DFT results

| formula | space group | system | theory | calculated band gap [eV] |
|---|---|---|---|---|
| Al$_{2}$GaScN$_{4}$ | Pmm2, No. 25 | ε$_{biax}$ = +1% in the (001) plane | DD-RSH-CAM | 4.5 |
| Pt$_{2}$Cs$_{4}$S$_{2}$TeSe | Cm, No. 8 | - | HSE06 | 2.1 |